DFT results

Compound & Space group & Functional & Remark & Result \\
\hline
K4 S1 Se1 & P4/mmm, No. 123 & mBEEF & doubtful & directionally averaged hole effective mass (harmonic mean) 3.592 m_0 \\
Al1 Au2 In1 S2 Se2 & P1, No. 1 & DFT (PBEsol) & doubtful & directionally averaged hole effective mass (harmonic mean) 1.065 m_0 \\
Cd2 S4 Se1 Zn3 & I-4m2, No. 119 & DFT (PBEsol) & - & directionally averaged hole effective mass (harmonic mean) 0.321 m_0; arithmetic mean of the Voigt and Reuss shear moduli 24.11 GPa; modulus of elasticity (Hill average) 64.76 GPa; elastic constant C11 109.1 GPa; elastic constant C12 36.15 GPa \\
As4 Ga2 In3 P1 & Cm, No. 8 & r2SCAN+D3(BJ) & - & directionally averaged hole effective mass (harmonic mean) 0.091 m_0; E_mix (ref. Ga5As4P and In5As4P, both Imm2) 19.99 meV atom⁻¹ \\
strontium orthoplumbate (Sr2PbO4) & I4/mmm, No. 139 & mBJ & doubtful & directionally averaged hole effective mass (harmonic mean) 1.110 m_0 \\
As1 Ba1 I1 Zn1 & R-3m, No. 166 & PBEsol+D3(BJ) & - & directionally averaged hole effective mass (harmonic mean) 0.295 m_0 \\
As2 Rb4 Zn1 & R-3m, No. 166 & DFT (PBEsol) & - & directionally averaged hole effective mass (harmonic mean) 1.725 m_0; arithmetic mean of the Voigt and Reuss shear moduli 6.85 GPa; modulus of elasticity (Hill average) 17.79 GPa; elastic constant C11 25.95 GPa; elastic constant C12 9.37 GPa \\
Pt1 S2 Se1 Sn1 & C2/m, No. 12 & DFT-LDA & - & directionally averaged hole effective mass (harmonic mean) 0.902 m_0 \\
Be4 Cd1 S5 & I-4m2, No. 119 & DFT (PBEsol) & - & directionally averaged hole effective mass (harmonic mean) 0.605 m_0; arithmetic mean of the Voigt and Reuss shear moduli 47.87 GPa; modulus of elasticity (Hill average) 121.7 GPa; elastic constant C11 161.2 GPa; elastic constant C12 32.23 GPa \\
K2AuI & Fm-3m & r2SCAN meta-GGA & - & directionally averaged hole effective mass (harmonic mean) 0.615 m_0 \\
S1 Se3 Te1 Zn5 & Imm2, No. 44 & AM05 & doubtful & directionally averaged hole effective mass (harmonic mean) 0.280 m_0 \\
C7 Ge1 Si6 & I-4m2, No. 119 & r2SCAN meta-GGA & - & directionally averaged hole effective mass (harmonic mean) 0.485 m_0 \\
Cd1 Mg1 Se1 Te1 & I2_12_12_1, No. 24 & r2SCAN+D3(BJ)-ATM & - & directionally averaged hole effective mass (harmonic mean) 0.387 m_0 \\
Li3H3P2 & Pm & N12 & - & directionally averaged hole effective mass (harmonic mean) 0.696 m_0 \\
Co1 Ir1 Sb2 Te2 & P2_1, No. 4 & vdW-DF3-opt1 & doubtful & directionally averaged hole effective mass (harmonic mean) 0.291 m_0 \\
RbBaSb & P63/mmc & DFT (PBEsol) & doubtful: the gap is so narrow that the bands may be inverted & directionally averaged hole effective mass (harmonic mean) 0.151 m_0 \\
Al2 Cd2 S2 Se3 & P-3m1, No. 164 & r2SCAN+D3(BJ) & - & directionally averaged hole effective mass (harmonic mean) 0.500 m_0 \\
Cd3 Ni1 O4 & Pmmm, No. 47 & HSE06 hybrid DFT & doubtful & directionally averaged hole effective mass (harmonic mean) 0.698 m_0 \\
WMoSe2S2 & P1 & DFT-LDA & - & directionally averaged hole effective mass (harmonic mean) 0.845 m_0 \\
Ca1 Mg1 Se3 Sr1 & C2/c, No. 15 & r2SCAN+D3(BJ)-ATM & - & directionally averaged hole effective mass (harmonic mean) 0.448 m_0; Γ-point frequency of the computational cell's topmost phonon branch 253.3 1/cm \\
strontium fluorotitanate (SrTiF6) & R-3, No. 148 & AM05 & doubtful & directionally averaged hole effective mass (harmonic mean) 6.460 m_0 \\
CdBe4Te5 & I-4m2 & DFT (PBEsol) & - & directionally averaged hole effective mass (harmonic mean) 0.313 m_0; arithmetic mean of the Voigt and Reuss shear moduli 31.53 GPa; modulus of elasticity (Hill average) 79.60 GPa; elastic constant C11 102.9 GPa; elastic constant C12 21.32 GPa \\
Cu2Ge3O8 & C2/m & PBEsol+U & not the ground state; doubtful & directionally averaged hole effective mass (harmonic mean) 1.627 m_0 \\
As1 Br5 Cs1 Rb1 & Imm2, No. 44 & r2SCAN meta-GGA & - & directionally averaged hole effective mass (harmonic mean) 1.997 m_0; Γ-point frequency of the computational cell's topmost phonon branch 274.2 1/cm; E_mix (ref. Cs2AsBr5 and Rb2AsBr5, both I4mm) 2.600 meV atom⁻¹ \\